First-principles data

cubic Y₂O₃ (Ia3̄, cubic), pair made of germanium incorporated on the yttrium sublattice and an yttrium monovacancy, charge -1, spin 1/2, on the Y site with 6 O at a mean 2.28 Å and the Y site with 6 O at a mean 2.28 Å, about C1 symmetry, nucleus: Y with 6 O at 2.24 to 2.33 Å, 5.05 Å from the atom with the most spin
functional: HSE06
remark: this charge is never the stable one; the isotropic part lacks core polarization
⁸⁹Y principal hyperfine coupling constant (smallest in magnitude): -0.31 MHz
intermediate-magnitude principal value of the ⁸⁹Y hyperfine tensor: -0.31 MHz
⁸⁹Y hyperfine A-tensor eigenvalue of largest magnitude: -1.16 MHz